Ba2Pd3P3 in Immm
functional: DFT-r2SCAN
cell parameter a: 4.312 Å
unit-cell edge length b: 4.449 Å
length of lattice vector c: 34.66 Å
ρ: 6.861 g/cm^3
⟨d_NN⟩: 2.642 Å

alpha-CF4 in C2/c, at 4 GPa
functional: PBEsol+D3(BJ)
m_e*: 0.86 m_e

CoVO4 in Cmmm
functional: PET-MAD-S 1.6 (machine-learned potential)
volume per atom: 9 Å^3/atom

Sr2Pt4AgSb3 in P-4m2, -3% uniaxial strain along [001]
functional: OFR2
strain-induced change in total energy: 3.518 meV per atom
uniaxial stress σ (positive in tension): -1.862 GPa

MnFe3PdPt5 in Pmm2
functional: DFT-PBEsol
remark: not the ground state; without LO-TO splitting
top zone-centre optical mode: 240 cm-1

Ag2Sn5 in C2/m
functional: DFT-r2SCAN
volume per atom: 24 Å^3/atom

Nb3Zr2W3 in Immm, on the lattice of Nb3V2W3
functional: PET-MAD-S 1.6 (machine-learned potential)
bulk modulus K: 213 GPa

HfZrAg in I4mm
functional: DFT-PBEsol
single-crystal elastic constant C13: 104.8 GPa
single-crystal elastic constant C33: 152.1 GPa
single-crystal elastic constant C44: 74.14 GPa
Poisson's ratio (Hill): 0.317
polycrystalline longitudinal sound velocity: 4.231 km s⁻¹
transverse acoustic velocity v_T in polycrystalline form: 2.189 km s⁻¹